With r²SCAN+rVV10, we obtain for the reaction Hf* + 4 F* + 2 HCOOH(g) → HfF2(HCOO)2(g) + 2 HF(g) at the added Hf atom (originally bonded to 6 F) on HfF4(100) with an extra HfF4 formula unit (cell area 1.52 nm²) (remark: this method missed its lab check on which materials etch) an energy change of the overall reaction per etched atom of 2.41 eV.
Calculations on an O atom (neighbours Ga at 1.96 Å (which has 5 O), In at 2.17 Å (5 O), In at 2.19 Å (5 O), In at 2.37 Å (6 O); 2.93 Å from the defect) at interstitial H (charge -1; as H on metal; nearest metals In at 1.7 Å, Ga at 2.7 Å, In at 2.8 Å, Ga at 2.8 Å and Ga at 3.4 Å) in amorphous In-Ga-O with In:Ga = 1:1 with LAK ΔSCF on r²SCAN geometries (remark: not checked against measurements; a learned potential made the glass; usually not the lowest form at this charge; without the cell's charged background, about 0.2 eV higher per unit of positive charge) yield a XPS chemical shift ΔE_b of the O 1s level relative to its mean in the defect-free film of -0.14 eV.
With rev-vdW-DF2, we obtain for SiH2I2 adsorbed on Si-terminated CoSi2(111) precovered with 3.4 acac per nm² (1.49 nm² cell, acac: acetylacetonate) (remark: this method missed its lab check on clean surfaces; the surface itself rearranges; the layer rearranges into a lower form than its reference; the layer has a lower arrangement that the search missed) an E_ads (negative if bound) of -0.31 eV.
With harmonic transition-state theory on RPBE//rev-vdW-DF2, we obtain for the surface reaction SiH4* → SiH3* + H* over MnP-structured RhSi(011), Si-terminated, axes b < a < c, with a preadsorbed Cl density of 8.8 per nm² (A = 1.58 nm²) (remark: the saddle is mainly another motion than the bond's breaking) a log10 of the reverse rate coefficient in s⁻¹ per surface site at 300 °C, for unit coverages of the reacting species of 1.6.
With DFT (r2SCAN), we obtain for a Ga atom (bonded to 4 O at 1.81 to 1.86 Å) in Ga2O3 in the amorphous phase (quenched sample no. 8, free of defects) (remark: such values missed their lab check; a learned potential made the glass) a ⁷¹Ga quadrupole coupling constant (C_Q) of -14.4 MHz and a η (EFG) of 0.26.
Calculations on tetragonal (P42/nmc) Hf0.25Zr0.75O2 with Al on 6.25% of the cation sites and compensating vacancies on 1.56% of the O sites (stress-free, one quasi-random Zr23Hf7Al2O63 cell) with hybrid DFT (HSE06) (remark: not checked against measurements) yield a shortest pseudocubic lattice parameter of 5.057 Å, a median of the three pseudocubic lattice parameters of 5.057 Å and a length of the longest pseudocubic cell edge of 5.197 Å.
With HISS, we obtain for Mg on In's site near the interface of amorphous HfO2 on amorphous In3GaZn2O8 (1.1 Å into the amorphous In3GaZn2O8 from interface 2, at a site bonded to 6 O) (remark: one site in one model; a metastable level in HSE06; the glass itself may hold the carrier; involves a charge at which the stack's own anions bond to each other; not converged with the cell's size; the same calculation in HSE06 missed its lab check) an E(+1/0) − E_V, with E_V of amorphous In3GaZn2O8 of 2.25 eV.
Calculations on a Zn atom (bonded to 4 O; 2.52 Å from the defect) at an O vacancy holding two H (charge +2; as one H on metal and a hydroxyl; the missing O was bonded to 1 Ga and 3 Zn; nearest metals Ga at 1.8 Å, Zn at 1.9 Å, Zn at 2.5 Å, Ga at 3.2 Å and Zn at 3.2 Å) in amorphous Ga-Zn-O with Ga:Zn = 1:5 with DFT (r2SCAN) (remark: not checked against measurements; a learned potential made the glass; without the cell's charged background, about 0.2 eV higher per unit of positive charge; with the core hole its sign may differ) yield an initial-state Zn 1s core-level binding energy shift relative to the Zn average in the defect-free film of 0.54 eV and a defect-induced initial-state shift in the Zn 1s binding energy of the same atom of 0.27 eV.
With ωB97M-V/SMD//B3LYP-D4, we obtain for Si–Cl bond scission by HF2⁻(aq) in the Si(SiH3)3–Cl cluster representing a halogen-etched Si surface (6 additional explicit water molecules, 1 M etchant, associative mechanism) (remark: this method missed its lab check; no saddle was found, so a constrained structure stands in for it) an E_elec rel. to isolated reactants (TS1, Si-F formation/H transfer) of -19.5 kJ mol⁻¹ and an electronic energy of the silicon–chlorine bond cleavage transition state (TS2) referenced to the infinitely separated reactants of -62.5 kJ mol⁻¹.
Calculations on the (Sn(Si) + Te(Si)) complex in elemental silicon (Si) (charge 0, atom: Si with 3 Si at 2.33 to 2.34 Å and 1 Te at 2.63 Å, 2.6 Å from the defect) with r²SCAN ΔSCF (remark: such values missed their lab check; one k-point can split like atoms by about 0.3 eV; the frozen core may make Si's shifts 10 to 20% too large; less sure, as charge may have moved towards the hole) yield a Si 2p BE shift vs. pristine crystal of 0.20 eV and a final-state contribution to the Si 2p core-level shift relative to the perfect crystal of -0.42 eV.
With DD-PBE0 on HSE06 geometries, we obtain for the (N(O) + Ta(Zr)) complex in monoclinic zirconium(IV) oxide (charge +1, spin 1/2, on the O site with 3 Zr at a mean 2.09 Å, about C1 symmetry, nucleus: O with 3 Zr at 2.03 to 2.18 Å, 2.81 Å from the atom with the most spin) (remark: this charge is never the stable one) an isotropic hyperfine parameter a for ¹⁷O of -8.85 MHz, an anisotropic ¹⁷O hyperfine coupling constant b (A∥ = a + 2b) of -5.02 MHz, a ¹⁷O quadrupolar coupling constant C_Q of -0.79 MHz and a net unpaired spin inside the atomic Voronoi polyhedron of 0.029 electrons.
Calculations on the gas-phase dissociative ionization e⁻ + MnCp(CO)2(NCMe) → Mn(CO)2(NCMe)⁺ (rearranged) + Cp + 2 e⁻ (NCMe: acetonitrile) with PBE0-D3(BJ)//ωB97X-D3(BJ) (remark: not checked against measurements; the double hybrid and the other functionals disagree) yield a thermodynamic energy threshold E_thr at 0 K of 9.11 eV.
Calculations on the reaction Si-Si + CH3OH → Si-OCH3 + H-Si of one molecule with one Si-Si bond in hydrogenated amorphous silicon carbide (a-SiC:H, 42 at.% H, Si40C44H60 cell) (scission of a representative 2.38 Å Si–Si bond, attacked end attached to 3 C and 1 Si, leaving end to 3 C and 1 Si at 97°, 109° and 115° relative to the scissile bond) with PBE0-D3(BJ) on r²SCAN+rVV10 geometries (remark: barely checked against measurements; the glass is a bond-switching model; other bonds change too; probably about 0.2 eV too low, to judge by coupled cluster on molecules) yield an E_TS (vs. free gas + empty glass) of 2.65 eV and an E_TS − E(lowest state of the molecule beside the bond) of 3.29 eV.
Calculations on the reaction Y* + 3 F* + 3 SiH4(g) → Y vacancy + YH3(g) + 3 SiH3F(g) at a top Y atom (originally bonded to 3 O and 3 F) on fluorinated bixbyite Y2O3(111), with 3.1 F per nm² (1.94 nm² cell) with ωB97M-V//r²SCAN+rVV10 (remark: r2SCAN+rVV10 missed its lab check on which materials etch) yield an energy change of the overall reaction per etched atom of 12.82 eV.
With DFT (r2SCAN), we obtain for Cr diffusion via vacancies in Mo3Al in Pm-3n (Mo-substitutional, in a pair with V_Mo, rich limits at Δμ_i = 0 or zero vacancy formation energy, whichever is reached first, without other compounds) (remark: this method missed its lab check; an upper bound; diffusion in real samples may be far faster) an activation energy for diffusion including vacancy formation in the molybdenum-rich limit of 6.51 eV and an activation energy for diffusion including vacancy formation in the aluminum-rich limit of 6.17 eV.
With transition-state theory with Eckart tunneling on r²SCAN-D4//ωB97X-D3(BJ), we obtain for the gas-phase ligand exchange NbH3Cp2 + Al(CH3)3 → NbH3(CH3)Cp + Al(CH3)2Cp (remark: not checked against measurements; one step's saddle wasn't found in DFT) a common logarithm of the high-pressure limiting rate coefficient in cm³ molecule⁻¹ s⁻¹ at 100 °C of -36.0, a common logarithm of the high-pressure limiting rate coefficient in cm³ molecule⁻¹ s⁻¹ at 200 °C of -31.1, a common logarithm of the high-pressure limiting rate coefficient in cm³ molecule⁻¹ s⁻¹ at 300 °C of -28.2 and a common logarithm of the high-pressure limiting rate coefficient in cm³ molecule⁻¹ s⁻¹ at 400 °C of -26.2.
With optB86b-vdW, we obtain for an AP-stacked CdCl2-on-HfSe2 bilayer at 50% of the way from AbC AcB to AbC BaC stacking (site letters run upward, cations lowercase and anions uppercase, layers constrained to equal in-plane lattice constants) (remark: not checked against measurements) an electrostatic potential of the top vacuum region relative to the bottom one of 52.6 mV.
Calculations on a Bi monomer at a close-packed step on Pt(100) with r²SCAN+rVV10 (remark: this method missed its lab check on barriers; the program warned about an electronic state) yield a migration barrier on the upper terrace, by hopping of 1.056 eV, a hopping activation energy along the base of the step of 0.522 eV, a descent saddle-point energy for the hop mechanism, relative to the upper-edge adsorption site of 1.174 eV, an additional step-edge barrier for hopping down, taken as descent saddle energy minus terrace saddle energy of 0.240 eV, a step-down diffusion barrier via atomic exchange, relative to the upper-edge site of 1.386 eV and an Ehrlich–Schwoebel barrier for exchange (step-descent saddle energy minus terrace saddle energy) of 0.452 eV.
Calculations on an O atom (bonded to 1 H at 1.05 Å, 2 Hf at 2.15 Å and 1 In at 2.26 Å; bonded to the added H; 1.7 Å into the amorphous HfO2 from the interface) at Al on In's site with added H (charge +1; 1.0 Å into the amorphous HfO2 from the interface) in a stack of amorphous HfO2 film on amorphous In2O3 with r²SCAN ΔSCF on HSE06 geometries (remark: atoms' shifts narrowly missed their lab check; one small model of the interface; includes this model's interface dipole) yield an O 1s binding energy shift relative to the average inside the defect-free amorphous In2O3 of 1.16 eV.
With PBEsol on r²SCAN geometries, we obtain for the N recoil in boron nitride (BN) in F-43m (primary knock-on atom with 4 bonds to B, initial kinetic energy 32.6 eV, directed along [0.75 0.4 1], 54° from head-on with a bonded neighbor, aimed 0.9 Å wide of the N atom 2.4 Å ahead, one 184-atom simulation at 0 K) (remark: not checked against measurements) an excess potential energy ΔE_pot over the pristine lattice at the trajectory's highest-energy snapshot of 25.20 eV.
With r²SCAN ΔSCF on HSE06 geometries, we obtain for a Si atom (bonded to 2 O at 1.74 to 1.96 Å, 2 C at 1.93 to 1.99 Å and 1 Si at 2.38 Å; 1.7 Å from the defect's centre; 0.5 Å into the 4H-SiC from the interface) at a C vacancy (charge 0; 0.8 Å into the 4H-SiC from the interface) in a stack of heterostructure of SiO2 on 4H-SiC with (11-20) substrate orientation (remark: atoms' shifts narrowly missed their lab check; one small model of the interface; atoms move off their sites; the frozen core made Si's shifts 12% too large in test molecules) a Si 2p CLS vs. the same atom with the defect absent of 0.42 eV.
Calculations on wz-AlN:Li,V with 8.33% Li and 8.33% V as percentages of all cation sites (zero external stress, single Al40Li4V4N48 SQS cell, concerted ferroelectric switching via layered hexagonal geometry) with HSE06 on r²SCAN+rVV10 geometries (remark: a structure wasn't relaxed in its final electronic state; a structure has almost no gap, so the k-mesh may be too coarse) yield a calculated electronic band gap (at the transition state) of 0.6 eV.
Calculations on the reaction Si-O + HCl → Si-Cl + H-O of one molecule with one Si-O bond in borophosphosilicate glass with three B and two P to 14 Si (modelled as Si28B6P4O75) (at one 1.6 Å bond picked for a low product, with the attacked Si bonded to 4 O, and the leaving O to 1 B and 1 Si at an angle of 140° to the bond) with transition-state theory on r²SCAN+rVV10 (remark: not checked against measurements; the glass is a bond-switching model; rough, as the saddle's unstable mode wasn't resolved; no tunnelling or back reaction) yield a log10(A/s⁻¹) at 900 °C (ZPE term included in A) of 11.7.
Calculations on an In atom (bonded to 5 O at 2.11 to 2.19 Å) in amorphous In-Zn-O with In:Zn = 2:1 (quenched sample no. 8, free of defects) with HSE06 on r²SCAN geometries (remark: such values missed their lab check, which had only other elements; a learned potential made the glass; the sign means little, as η is near 1) yield a ¹¹⁵In NMR quadrupolar coupling parameter C_Q of -79 MHz.